First-principles data

bond scission step MoNCl2* → MoCl2* + N* on the Mo/N-terminated (001) facet of β-Mo2N by harmonic transition-state theory on RPBE//rev-vdW-DF2 (remark: the saddle has no imaginary mode on a rigid slab; an earlier saddle may be higher) => lg(k_fwd/s⁻¹) at 200 °C -1.4, lg(k_fwd/s⁻¹) at 300 °C 1.1, lg(k_fwd/s⁻¹) at 400 °C 3.0, log10 kb (s⁻¹ per site, unit coverages) at 300 °C 1.8
Rh(111) surface reaction step Al(CH3)2(s) + RhCl(CO)2(s) → Al(CH3)2Cl(s) + Rh(CO)2(s), with (s) denoting an adsorbed surface species by harmonic transition-state theory on rev-vdW-DF2 (remark: this method missed its lab check on barriers) => log10 of the forward reaction rate per site in s⁻¹ at unit coverages and 200 °C 8.7, log10 of the forward reaction rate per site in s⁻¹ at unit coverages and 300 °C 9.5, log10 of the forward reaction rate per site in s⁻¹ at unit coverages and 400 °C 10.0, log10 kb (s⁻¹ per site, unit coverages) at 300 °C 10.8
the reaction SiH2I* → SiHI* + H* on Mo/Si-terminated tetragonal MoSi2(110) by harmonic transition-state theory on RPBE//rev-vdW-DF2 => lg(k_fwd/s⁻¹) at 200 °C 10.1, lg(k_fwd/s⁻¹) at 300 °C 10.6, lg(k_fwd/s⁻¹) at 400 °C 10.9, log10 kb (s⁻¹ per site, unit coverages) at 300 °C 12.2
the reaction cyclo[C(CH(CH3)2)CH(O)CHC(CH3)CHCH]* → cymene* + O* on Ru(0001), cymene: p-cymene by harmonic transition-state theory on RPBE//rev-vdW-DF2 => lg(k_fwd/s⁻¹) at 200 °C 7.9, lg(k_fwd/s⁻¹) at 300 °C 8.9, lg(k_fwd/s⁻¹) at 400 °C 9.6, log10 kb (s⁻¹ per site, unit coverages) at 300 °C -4.3
reaction Ta((CH3)3CN)* → Ta(CH3C(CH2)(CH3)N)* + H* on Si-terminated TaSi2(10-12) by harmonic transition-state theory on rev-vdW-DF2 (remark: this method missed its lab check on barriers; the barrier may be too low, as DFT didn't follow the whole path) => lg(k_fwd/s⁻¹) at 200 °C 4.2, lg(k_fwd/s⁻¹) at 300 °C 5.8, lg(k_fwd/s⁻¹) at 400 °C 6.9, log10 kb (s⁻¹ per site, unit coverages) at 300 °C 4.3
CH2N(CH2)NH2* → CH2NCH2* + NH2* on Cu(111) by harmonic transition-state theory on optB88-vdW//rev-vdW-DF2 (remark: the same calculation in rev-vdW-DF2 missed its lab check on barriers) => lg(k_fwd/s⁻¹) at 200 °C 7.5, lg(k_fwd/s⁻¹) at 300 °C 8.7, lg(k_fwd/s⁻¹) at 400 °C 9.6, log10 kb (s⁻¹ per site, unit coverages) at 300 °C 0.1
the reaction MoOCl4* + AlH3* → AlH3Cl* + MoOCl3* on Mo(110) by harmonic transition-state theory on rev-vdW-DF2 (remark: this method missed its lab check on barriers; the barrier may be far too high, as the path may not begin at the reactant's lowest pose; only an estimate, as no saddle converged) => log10 of the forward reaction rate per site in s⁻¹ at unit coverages and 200 °C 4.9, log10 of the forward reaction rate per site in s⁻¹ at unit coverages and 300 °C 6.1, log10 of the forward reaction rate per site in s⁻¹ at unit coverages and 400 °C 7.0
H–N bond scission of NH* to H* + N* over the Al termination of RuAl(100) by harmonic transition-state theory on optB88-vdW//rev-vdW-DF2 (remark: the same calculation in rev-vdW-DF2 missed its lab check on barriers) => lg(k_fwd/s⁻¹) at 200 °C -3.0, lg(k_fwd/s⁻¹) at 300 °C -0.2, lg(k_fwd/s⁻¹) at 400 °C 1.8, log10 kb (s⁻¹ per site, unit coverages) at 300 °C 0.5
H-transfer step from adsorbed CH2 to the W(110) surface, CH2* → CH* + H* by harmonic transition-state theory on rev-vdW-DF2 (remark: this method missed its lab check on barriers) => lg(k_fwd/s⁻¹) at 200 °C 11.9, lg(k_fwd/s⁻¹) at 300 °C 12.1, lg(k_fwd/s⁻¹) at 400 °C 12.2, log10 kb (s⁻¹ per site, unit coverages) at 300 °C 3.9
Al–amidinate bond cleavage in Al(N(CH3)2)(Me-amd)* yielding Al(N(CH3)2)* + Me-amd* on Al3Sc(111) with Al/Sc termination, Me-amd: N,N'-dimethylacetamidinate by harmonic transition-state theory on optB88-vdW//rev-vdW-DF2 (remark: the same calculation in rev-vdW-DF2 missed its lab check on barriers; DFT didn't follow the whole path) => lg(k_fwd/s⁻¹) at 200 °C 1.1, lg(k_fwd/s⁻¹) at 300 °C 2.8, lg(k_fwd/s⁻¹) at 400 °C 4.1, log10 kb (s⁻¹ per site, unit coverages) at 300 °C 7.6
the reaction Ir(CH2CHCH2)(CO)3* → Ir(CO)3* + CH2CHCH2* on Al/Ir-terminated IrAl(110) by harmonic transition-state theory on rev-vdW-DF2 (remark: this method missed its lab check on barriers) => lg(k_fwd/s⁻¹) at 200 °C 9.1, lg(k_fwd/s⁻¹) at 300 °C 10.0, lg(k_fwd/s⁻¹) at 400 °C 10.6, log10 kb (s⁻¹ per site, unit coverages) at 300 °C 5.1, log10 of the reactive sticking coefficient at 300 °C 0.0
surface reaction AlH(CH3)_ads → AlH_ads + CH3_ads at the Al-terminated (001) surface of θ-CuAl2 by harmonic transition-state theory on RPBE//rev-vdW-DF2 => lg(k_fwd/s⁻¹) at 200 °C 5.3, lg(k_fwd/s⁻¹) at 300 °C 6.5, lg(k_fwd/s⁻¹) at 400 °C 7.3, log10 kb (s⁻¹ per site, unit coverages) at 300 °C 8.2
the reaction CH3OH* → CH3O* + H* on Ir(111) precovered with 13.6 F per nm², 1.03 nm² cell by harmonic transition-state theory on RPBE//rev-vdW-DF2 => lg(k_fwd/s⁻¹) at 200 °C -3.2, lg(k_fwd/s⁻¹) at 300 °C -0.2, lg(k_fwd/s⁻¹) at 400 °C 1.9, log10 kb (s⁻¹ per site, unit coverages) at 300 °C 9.6
reaction SiH3N(CH3)2* → N(CH3)2* + SiH3* on Si/Ti-terminated C54-TiSi2(131) (axes a < b < c) by harmonic transition-state theory on r2SCAN+rVV10//rev-vdW-DF2 (remark: the same calculation in rev-vdW-DF2 missed its lab check on barriers) => lg(k_fwd/s⁻¹) at 200 °C 11.5, lg(k_fwd/s⁻¹) at 300 °C 11.7, lg(k_fwd/s⁻¹) at 400 °C 11.9, log10 kb (s⁻¹ per site, unit coverages) at 300 °C 5.2, log10 of the reactive sticking coefficient at 300 °C 0.0
the reaction NH3* + F* → NH2* + HF* on Si-terminated MnP-type RhSi(011) (axes b < a < c) by harmonic transition-state theory on optB88-vdW//rev-vdW-DF2 (remark: the same calculation in rev-vdW-DF2 missed its lab check on barriers; the saddle is mainly another motion than the bond's breaking) => log10 of the forward reaction rate per site in s⁻¹ at unit coverages and 200 °C -1.6, log10 of the forward reaction rate per site in s⁻¹ at unit coverages and 300 °C 0.8, log10 of the forward reaction rate per site in s⁻¹ at unit coverages and 400 °C 2.5, log10 kb (s⁻¹ per site, unit coverages) at 300 °C 11.9
CH2OH(ads) → CHOH(ads) + H(ads) on Si-terminated NbSi2(10-12) by harmonic transition-state theory on r2SCAN+rVV10//rev-vdW-DF2 (remark: the same calculation in rev-vdW-DF2 missed its lab check on barriers) => lg(k_fwd/s⁻¹) at 200 °C 3.2, lg(k_fwd/s⁻¹) at 300 °C 5.0, lg(k_fwd/s⁻¹) at 400 °C 6.3